Calculated properties

compound & symmetry & case & method & remark & result \\
\hline
Ca$_{2}$MgCu$_{4}$(101) & I4/mcm & 6.0 Å slab & r2SCAN & - & work function Φ 3.4 eV \\
TaVSi & P4/nmm & - & r²SCAN+SOC & - & volume 15 A^3/atom \\
Ag$_{2}$GeSSe$_{2}$(010) & Cmc2$_{1}$ & 10.7 Å slab & HSE06 & - & IP 6.0 eV \\
L12 Pt3In & Pm-3m & W substituting for In, 1 in 8 & PBEsol & - & substitution energy E$_{sub}$ -0.5 eV \\
NbNiGe & Pnma & - & HSE06 & - & E$_{form}$ -0.6 eV/atom \\
Hf$_{3}$AuCu$_{2}$Zn$_{3}$(10$\bar{1}$0) & P$\bar{6}$2m & 12.0 Å slab & BEEF-vdW & - & work function Φ 4.0 eV \\
Ti$_{3}$Al (trititanium aluminide) & Pm$\bar{3}$n & Hg$_{\mathrm{Al}}$, 1/8 substitution & OFR2 & doubtful: it includes the strain energy of another functional's geometry & substitution energy E$_{sub}$ 0.2 eV \\
CrMo$_{2}$CN$_{2}$(11$\bar{2}$0) & P$\bar{6}$m2 & 8.5 Å slab & PBEsol & - & E$_{surf}$ 2.9 J/m2 \\
Sr2Pd3CuZn4 & P-4m2 & Au substituting for Zn (site 3 of 3), 25% Au & r2SCAN & - & unit cell dimension a 4.227 Å; c-axis lattice parameter 11.09 Å; mean dopant–neighbour distance over the 5 closest atoms 2.696 Å; relative change in mean atomic volume 1.875 % \\
BaLa$_{4}$FeCu$_{4}$O$_{13}$ & P4/m & V$_{\mathrm{O}}^{0}$ (next to 2 Fe), 46-atom simulation cell & HSEsol & - & maximum site-projected spin moment 3.976 μ_B \\
ScAu$_{3}$(001) & Pmmn & 14.9 Å slab & LDA (VWN) & - & electronic density of states near the Fermi level (within about 0.2 eV) 0.467 states/eV per atom \\
Ta$_{4}$W$_{3}$Ir & Pmmm & Nb$_{\mathrm{Ta}}$ (next to 2 Ir and 6 W), 1/16 substitution & PBEsol & - & substitution energy E$_{sub}$ 0.2 eV \\
RuNiCu(010) & Imm2 & 7.2 Å slab & PBEsol & - & electronic density of states near the Fermi level (within about 0.2 eV) 1.315 states/eV per atom; spin polarisation in the vicinity of the Fermi level -17.89 %; maximum site-projected spin moment 0.613 μ_B \\
ordered Hf$_{0.75}$Ti$_{0.25}$Bi & Pmmn & V$_{\mathrm{Hf}}^{0}$ (next to 5 Bi, 3 Hf and 1 Ti), 32-atom cell, μ$_{i}$ = μ$_{i}$(pure element) & rVV10 & - & defect formation energy 2.0 eV \\
Hf$_{10}$PtSb$_{5}$ & C2 & V$_{\mathrm{Hf}}^{0}$ (6-fold site), 32-atom cell, μ$_{i}$ = μ$_{i}$(pure element) & HSE06 & doubtful: it includes the strain energy of another functional's geometry & defect formation energy 1.7 eV \\
NbIr & P4/mmm & - & WC & - & electronic density of states near the Fermi level (within about 0.4 eV) 0.824 states/eV per atom \\